| compound | space group | theory | remark | result |
|---|---|---|---|---|
| 1L-PtSe$_2$ contacted by Ca$_2$N | - | r2SCAN+rVV10 with HSE06 band edges | the sheet didn't stay whole; this method failed a lab check: a barrier's change between two contacts, against spectra | electron barrier 0.830 eV; hole barrier 0.911 eV |
| Fm-3m BaO(100) on F-43m InSb(110) | - | r2SCAN+rVV10 with HSE06 band edges | - | valence offset (film less substrate) -1.83 eV; conduction offset (film less substrate) 1.31 eV |
| Cu(001) deposited on tetragonal zirconia-structured ZrO$_2$(101) | - | r2SCAN+rVV10 | - | spacing 1.75 Å |
| rhombohedral Sr$_2$NI(10-14) with a hexagonal TaB$_2$(10-11) overlayer, lattice match 2 | - | r2SCAN+rVV10 | this method failed a lab check: work of separation | work of separation 0.974 J/m² |
| cubic ZnS(110) with a tetragonal Pt$_2$Si(101) overlayer | - | r2SCAN+rVV10 | this method failed a lab check: work of separation | work of separation 1.03 J/m² |
| cubic Pb(100) on orthorhombic Bi$_2$O$_2$S(021) | - | r2SCAN+rVV10 with HSE06 band edges | this method failed a lab check: a barrier's change between two metals on one substrate | electron barrier -0.568 eV; hole barrier 1.90 eV |
| orthorhombic SiB$_3$(110)/tetragonal Ga$_2$AsP(001) [zincblende (100)] heterojunction | - | r2SCAN+rVV10 with HSE06 band edges | - | valence offset (film less substrate) -0.396 eV; conduction offset (film less substrate) 0.0335 eV |
| cubic Fe(110) with a tetragonal In(101) overlayer | - | r2SCAN+rVV10 | - | work of separation 2.51 J/m²; shortest distance across 2.59 Å; contact potential -0.987 eV |
| Os(0001) deposited on WC-ended W$_2$C(110) | - | r2SCAN+rVV10 | - | work of separation 5.00 J/m²; work of adhesion (at most twice the metal's surface energy) 5.00 J/m²; contact angle 68.1 degrees; spacing 1.31 Å |
| cubic Si(110) with a tetragonal CsAuCl$_3$(112) overlayer | - | r2SCAN+rVV10 | - | work of separation 1.72 J/m²; shortest distance across 2.09 Å; interface dipole 0.666 eV |
| MgCl2 on Bi2Te3 | - | HSE06 with r2SCAN's spin-orbit shift | - | theoretical upper sheet's gap 7.44 eV |
| hexagonal AlN(0001)A with a cubic Th(111) overlayer | - | r2SCAN+rVV10 | this method failed a lab check: work of separation | work of separation 3.31 J/m² |
| orthorhombic InS(010) with a cubic MgO(100) overlayer | - | r2SCAN+rVV10 | - | work of separation 0.330 J/m²; shortest distance across 2.86 Å; interface dipole -0.208 eV |
| tetragonal Cu$_2$ZnSnS$_4$(100) with an orthorhombic FeP$_2$(101) overlayer | - | r2SCAN+rVV10 | - | work of separation 1.69 J/m²; shortest distance across 2.10 Å; interface dipole 0.170 eV |
| Fm-3m TaC(100) on P-62m TaN(11-20) | - | r2SCAN+rVV10 | - | shortest distance across 2.17 Å |
| I41/amd BaCu2O2(001) on Fm-3m SrO(100) | - | r2SCAN+rVV10 | - | work of separation 1.01 J/m²; shortest distance across 1.80 Å; interface dipole 1.09 eV |
| tetragonal NbO$_2$(101) with a cubic Al(100) overlayer, lattice match 2 | - | r2SCAN+rVV10 | this method failed a lab check: work of separation | work of separation 1.36 J/m² |
| Ir(111) deposited on K-ended KMgF$_3$(001) | - | r2SCAN+rVV10 | - | spacing 3.25 Å |
| R-3m Bi(01-12) on P21/c La2SiO5(100) | - | r2SCAN+rVV10 | - | shortest distance across 2.27 Å; interface dipole 0.997 eV |
| orthorhombic MgTe$_2$O$_5$(010)/cubic Ge(111) heterojunction | - | r2SCAN+rVV10 with HSE06 band edges | - | valence offset (film less substrate) -1.97 eV; conduction offset (film less substrate) 0.628 eV |
| Sc$_5$In$_2$Si | I4/mcm | r2SCAN meta-GGA | - | bulk modulus 73 GPa |
| cubic LaMg(111) with a cubic LaB$_6$(111) overlayer | - | r2SCAN+rVV10 | - | work of separation 2.40 J/m²; shortest distance across 2.51 Å; contact potential 0.662 eV |
| cubic C(100)/rhombohedral MgTiO$_3$(10-14) heterojunction, lattice match 2 | - | r2SCAN+rVV10 with HSE06 band edges | - | valence offset (film less substrate) 2.92 eV; conduction offset (film less substrate) 2.96 eV |
| cubic ScPt$_3$(100) on hexagonal LiO(10-10), lattice match 3 | - | r2SCAN+rVV10 with HSE06 band edges | this method failed a lab check: a barrier's change between two metals on one substrate | electron barrier 1.36 eV; hole barrier 3.00 eV |
| a-SiO$_2$–AuBa interface | - | r2SCAN with HSE06 band edges | a learned potential made the glass; doubtful | hole barrier 6.32 eV |
| hexagonal MoTe$_2$(0001) with a rhombohedral CdCN$_2$(11-20) overlayer | - | r2SCAN+rVV10 | - | work of separation 0.393 J/m²; shortest distance across 3.16 Å; interface dipole 0.254 eV |
| cubic Na(110) on tetragonal CuAlS$_2$(110) | - | r2SCAN+rVV10 with HSE06 band edges | this method failed a lab check: a barrier's change between two metals on one substrate | electron barrier 1.21 eV; hole barrier 1.93 eV |
| cubic ThN(110) on rhombohedral Sr$_2$NBr(10-11), lattice match 2 | - | r2SCAN+rVV10 with HSE06 band edges | this method failed a lab check: a barrier's change between two metals on one substrate | electron barrier 0.677 eV; hole barrier 2.20 eV |
| I4/mcm AgAuF4(100) on Fm-3m KH(100) | - | r2SCAN+rVV10 | - | work of separation 0.984 J/m²; shortest distance across 1.74 Å; interface dipole 2.88 eV |
| Zr$_2$IrZn | Fm-3m | GGA-PBEsol | - | bulk modulus 160 GPa |
| tetragonal AgGaSe$_2$(110) with a cubic Pt(100) overlayer | - | r2SCAN+rVV10 | - | shortest distance across 2.42 Å; interface dipole 1.07 eV |
| cubic GaAs(100) with a cubic HoS(100) overlayer, lattice match 2 | - | r2SCAN+rVV10 | - | shortest distance across 2.91 Å; interface dipole -1.96 eV |